First-principles data

formula; case; functional; remark; result
H-saturated Si(100)-(2×1) dimer surface, one H per dimer atom; reaction Si-H* + BCl3 → Si-BCl2* + HCl (ligand exchange on a hydrogen-ended surface), A = 1.18 nm² per surface cell; rev-vdW-DF2//r2SCAN+rVV10; not checked against measurements; "adsorption energy before reaction (negative if bound) -0.26 eV; reaction energy (from the separated reactants to the separated products) 0.53 eV; reaction energy (from the separated reactants to the adsorbed products, before desorption) 0.37 eV; desorption energy of the gaseous product 0.16 eV"
α-cristobalite SiO2(101) with 4.9 single silanols per nm²; "reaction O-AlCl2* + H2O → O-AlCl(OH)* + HCl (co-reactant's ligand exchange; following O-H* + AlCl3 → O-AlCl2* + HCl; the grafted Al is bonded to one O and one OH of the surface), 1.63 nm² cell"; RPBE//r2SCAN+rVV10; not checked against measurements; "adsorption energy before reaction (negative if bound) -0.59 eV; reaction energy (from the separated reactants to the separated products) 0.22 eV; reaction energy (from the separated reactants to the separated products, at the best site found) 0.10 eV; reaction energy (from the separated reactants to the adsorbed products, before desorption) 0.06 eV; desorption energy of the gaseous product 0.16 eV"